First-principles data

Compound & Symmetry & Theory & Remark & Heat of formation [eV atom⁻¹] \\
\hline
Cu₂CaSnSe₃S & Cm & GGA-PBEsol & - & -0.65 \\
CsKLi₂Sn₂S₄ & Cm & r²SCAN & - & -1.11 \\
BaLaAu2Sn2 & P-3m1 & HSE & doubtful: it includes the strain energy of another functional's geometry & -0.84 \\
BAl3P3Sb & P3m1 & GGA-PBEsol & - & -0.11 \\
Sr2Mg2Ag4Al3In & Cm & r²SCAN & - & -0.26 \\
ScTaP2 & I41/amd & LDA & doubtful: it includes the strain energy of another functional's geometry & -1.10 \\
Ta₂WAl & Fm3̄m & HSE & - & -0.07 \\
Hf₂ZrRh₆Ga₃ & Immm & AM05 & doubtful: it includes the strain energy of another functional's geometry & -0.92 \\